- LiSc$_{2}$Os (331) (space group Fm$\bar{3}$m): r2SCAN+rVV10 work function Φ 3.36 eV
- HfV$_{2}$O$_{6}$ (space group Pbcn): HSE06 theoretical min. direct gap 2.20 eV, theoretical density 6.84 g/cm³, formation energy with respect to competing phases 30 meV atom⁻¹
- LiTiCoSi (space group F$\bar{4}$3m): r2SCAN+rVV10 bulk modulus 166 GPa
- pyrochlore La$_{2}$Ti$_{2}$O$_{7}$ (331): r2SCAN+rVV10 surface energy per unit area 1.22 J/m²